Calculated properties

With the learned potential PET-OMATPES, at its own relaxed structure and not DFT's, we obtain for Ti8Ni9Be2 in P-6m2 a V (MLIP-relaxed) of 12.45 Å^3/atom, a ML-potential formation energy at its own relaxed geometry of -0.384 eV per atom and an energy above hull after MLIP-only relaxation of 21 meV per atom.

Calculations on lithium tellurate in Pnnm, #58 with a learned potential, which relaxed it where DFT didn't yield a V (MLIP-relaxed) of 10.47 Å^3/atom, a ML-potential formation energy at its own relaxed geometry of -1.720 eV per atom and an energy above hull after MLIP-only relaxation of 48 meV per atom.